Simulation summary

We ran r2SCAN on CaMg2F6 (P63/mcm) and found that its heat of formation is -3.93 eV atom⁻¹.